Simulation summary

α′-V2NaO5; DFT (PBEsol); total magnetic moment per atom 0.12 μ_B/atom
rhombohedral Ni2BaP2O8 in R-3; TPSS; total magnetic moment per atom 0.00 μ_B/atom
rhombohedral Al2BiTiO6 in R32; r2SCAN meta-GGA; total magnetic moment per atom 0.10 μ_B/atom
orthorhombic CoFeMn2P2 in Pmc2_1; DFT (PBE); total magnetic moment per atom 0.95 μ_B/atom
monoclinic MnPSe3 in C2; DFT-LDA; total magnetic moment per atom 0.00 μ_B/atom
CaMn2Sb2 in P-3m1, at 6 GPa; HSEsol; total magnetic moment per atom 0.00 μ_B/atom
ZrTi2CrC4 in C2/m, +1% biaxial strain in the (001) plane, other dimensions held; DFT (PBEsol); total magnetic moment per atom 0.16 μ_B/atom
orthorhombic VTiW2O8 in Immm; HSE06 hybrid DFT (remark: not the ground state); total magnetic moment per atom 0.25 μ_B/atom
trigonal MnSc2GeTe5 in P3m1; HSE03; total magnetic moment per atom 0.56 μ_B/atom
hexagonal NbGd3Sb5 in P6_3/mcm; PBE+U; total magnetic moment per atom 0.80 μ_B/atom
cubic Ni6FePt in Fm-3m, (001) biaxial strain, ε = +1.5%; LDA (VWN); total magnetic moment per atom 0.86 μ_B/atom
monoclinic Nb2NiPb3O9 in Cm; r2SCAN meta-GGA; total magnetic moment per atom 0.13 μ_B/atom